C14H18Ag2I4N2 [P-1]
functional: r2SCAN+rVV10
H 1s orbital occupancy per atom: 0.7
mean energy of the filled hydrogen 1s states measured from the valence band edge: -6.54 eV
I 5p orbital occupancy per atom: 5.6
mean energy of the filled iodine 5p states measured from the valence band edge: -1.35 eV

lithium silver gallium fluoride LiAg₂GaF₆ [P2₁/c]
functional: r2SCAN meta-GGA
Ag 4d orbital occupancy per atom: 10
mean energy of the filled silver 4d states measured from the valence band edge: -0.39 eV
Ga 4s orbital occupancy per atom: 0.4
mean energy of the filled gallium 4s states measured from the valence band edge: -6.89 eV
Ga 4p orbital occupancy per atom: 0.6
mean energy of the filled gallium 4p states measured from the valence band edge: -5.01 eV

YScInAl intermetallic [F-43m]
functional: r2SCAN meta-GGA
In 5p orbital occupancy per atom: 2.3
band center ε_5p − EF of occupied In states: -2.60 eV
Al 3p orbital occupancy per atom: 2.2
band center ε_3p − EF of occupied Al states: -2.40 eV

BaCa2Mg2 [P4/mbm]
functional: r2SCAN meta-GGA
Ba 5p orbital occupancy per atom: 6.0
band center ε_5p − EF of occupied Ba states: -14.39 eV